| Crystal | System | Functional | Remark | Algebraically smallest eigenvalue of P<sub>ij</sub>, the elastic dipole tensor, in the 0 charge state (positive if the crystal expands) [eV] | Second-largest principal component of the elastic dipole tensor for charge state 0 (positive if the defect expands the lattice) [eV] | Largest principal value of the elastic dipole tensor in charge state 0 (positive for lattice expansion) [eV] |
|---|---|---|---|---|---|---|
| monoclinic hafnia | complex formed by lutetium at the hafnium position and tungsten at the hafnium position, lowest formation energy configuration for each q | HSE06 | the supercell may bias an open shell's anisotropy; not checked against measurements | -0.3 | 0.3 | 0.7 |